Simulation summary

According to HSE06 hybrid DFT, Tc on Si's site in beta-Si3N4 (space group P63/m) (net spin 1 μB at charge -2 and 0 μB at charge -3, in a metastable form at charge -2) (remark: one charge is never the lowest (negative U)) has an E(2−/3−) - E<sub>VBM</sub> of 3.38 eV and an E<sub>CBM</sub> - E(2−/3−) of 2.39 eV.
According to r2SCAN+rVV10, an O atom (bonded to C and Si, and to Ta of the surface; O-C 1.43 Å, O-Si 1.84 Å, O-surface Ta 2.21 Å; one of 2 alike) of intact adsorbed Si(OEt)4 on TaN(100) (cubic, clean, distorted) (coverage 0.65 per nm²) (remark: the thin slab distorts; the surface is metastable, as it has a lower form) has a vertical position with respect to the top non-H surface atom prior to adsorption of 1.6 angstrom.
According to r2SCAN molecular dynamics, one impact of a neutral 5 eV H atom on single-layer WSe<sub>2</sub> (incident along the normal, aimed at a point 0.1 Å from the highest W atom, on a line that passes 1.84 Å from Se at the top and 1.87 Å from Se at the top, slab at 0 K) (remark: not checked against measurements; one trajectory, not a mean) has a N<sub>broken</sub> (slab bonds, final) of 0.00.
According to r2SCAN+rVV10, Re6/Ir(111) (lowest flat-lying form) has a shortest Re-Re distance in the cluster of 2.53 angstrom, a min. distance to a surface iridium atom of 2.50 angstrom, a total Bader charge of the cluster of 1.67 e, a μ<sub>spin</sub>(cluster), Hirshfeld of 1.2 Bohr magnetons and an E<sub>adh</sub> (vs. isolated cluster at its as-adsorbed geometry, positive if bound) of 22.08 eV.
According to RPBE//rev-vdW-DF2, CH<sub>3</sub>CH<sub>2</sub>I* → C<sub>2</sub>H<sub>5</sub>* + I* on Ru(0001) precovered with 2.0 CH<sub>2</sub>CHCHCH<sub>2</sub>/nm² (1.02 nm² cell) (remark: the barrier may be too low, as DFT didn't follow the whole path) has an activation energy from the adsorbed reactant of 0.20 eV and a reverse reaction barrier with respect to separately adsorbed products of 1.52 eV.
According to scalar-relativistic r2SCAN, a pair of neutral Tc and Re atoms in vacuum (lowest electronic state found) has an energy gap between the two lowest electronic configurations found at 0.35 Å of 0.77 eV, an energy gap between the two lowest electronic configurations found at 0.4 Å of 0.73 eV, an energy gap between the two lowest electronic configurations found at 0.45 Å of 0.23 eV, an energy gap between the two lowest electronic configurations found at 0.5 Å of 0.34 eV, an energy gap between the two lowest electronic configurations found at 0.6 Å of 0.05 eV and an energy gap between the two lowest electronic configurations found at 0.7 Å of 0.76 eV.
According to RPBE ΔSCF on r2SCAN+rVV10 geometries, a surface N atom (bonded to H and 3 Ti, and to Zr of the adsorbate; 0.1 Å above the adsorbate-free surface's top heavy atom; one of 2 alike) beside the adsorbed product of the step N-H* + ZrCl4 → N-ZrCl3* + HCl on (111)-oriented TiN with one NH on every N site of the next growth layer (coverage 1.08 per nm²) (remark: its lab check passed, but had no case like this; an idealized termination; the product may have lower forms) has a N 1s binding energy (referenced to the Fermi level, calibrated to one measured line) of 396.97 eV and a N 1s CLS relative to the substrate component of -0.25 eV.
According to r2SCAN on HSE06 geometries, the (Li<sub>i</sub> + Mg<sub>Si</sub>) complex in alpha-quartz SiO<sub>2</sub> (space group P3<sub>2</sub>21) (charge 0, spin 1/2, about C1 symmetry) has a net spin magnetization summed over all Li sites of 0.00 electrons, a net spin magnetization summed over all Mg sites of -0.01 electrons, a net spin magnetization summed over all O sites of 1.02 electrons and a net spin magnetization summed over all Si sites of -0.01 electrons.
According to HSE06 on r2SCAN+rVV10 geometries, the perovskite modification of GdScO<sub>3</sub> ((111) film at +2% biaxial strain, space group P21/c) (remark: not checked against measurements; 4f levels left out) has a calculated energy band gap of 6.34 eV.
According to harmonic transition-state theory on RPBE//rev-vdW-DF2, the reaction Mo(CH2CHCH2)Cp(CO)2* → Mo(CH2CHCH2)Cp(CO)* + CO* on Mo(110) precovered with 9.1 CO per nm² (1.75 nm² cell) (remark: any barrier to entering the layer is left out; may be too fast, as any rise to the separated fragments isn't counted) has a log10 of the reactive sticking coefficient at 300 °C, neglecting site blocking by the layer of -34.3.
According to r2SCAN+rVV10//rev-vdW-DF2, Zr(CH<sub>3</sub>O)(CH<sub>3</sub>) adsorbed on the ZrAl<sub>3</sub>(110) surface, D0₂₃ structure, Al-terminated (remark: the same calculation in rev-vdW-DF2 missed its lab check) has a formation energy ΔE<sub>f</sub> with respect to solid zirconium and gaseous CH<sub>4</sub>, H<sub>2</sub>O and H<sub>2</sub> of -0.70 eV.
At the RPBE//rev-vdW-DF2 level, CF<sub>3</sub>C(O)<sub>2</sub>CC(CF<sub>3</sub>)O(ads) → CF<sub>3</sub>C(O)CC(CF<sub>3</sub>)O(ads) + O(ads) on the Rh(100) surface (remark: not checked against measurements) shows a ΔE of reaction with adsorbates at infinite separation of -0.80 eV.
According to HSE06 hybrid DFT, the (Ta<sub>Hf</sub> + N<sub>O</sub>) complex in monoclinic HfO<sub>2</sub> (on the O site with 3 Hf neighbours at a mean 2.08 Å, net spin 1 μB at charge +3 and 0 μB at charge +2, in a metastable form at charge +3) (remark: one charge is never the lowest (negative U); the pair isn't bound at some charges; such values missed their lab check) has a luminescence band width at 0 K for capture of an electron by the defect with charge +3 of 0.57 eV.
At the r2SCAN+rVV10 on r2SCAN geometries level, amorphous SiO<sub>2</sub> (densified) containing one interstitial Rh atom (charge -1, Fermi level at mid-gap, mean over cells' lowest sites) (remark: not checked against measurements; the glass is a bond-switching model) shows an incorporation energy with respect to bulk Rh of 5.14 eV and an incorporation energy relative to an isolated Rh atom of -0.65 eV.
According to RPBE at r2SCAN's lattice, the (C<sub>N</sub> + B<sub>Al</sub>) complex in AlN (charge -1, Cs symmetry) has a length of the defect's B-C bond of 1.633 angstrom.
According to PW6B95-D3(BJ)//ωB97X-D3(BJ), gas-phase abstraction from MoO<sub>2</sub>Cl<sub>2</sub> by GeH<sub>3</sub> to form MoO<sub>2</sub>Cl and GeH<sub>3</sub>Cl (remark: the same calculation in ωB97M-V missed its lab check on activation energies; the saddle lies below the separated products; part of the path wasn't followed, so the barrier may be higher) has a transition-state enthalpy at 298 K (relative to the separated reactants, doublet path) of -21.4 kJ/mol.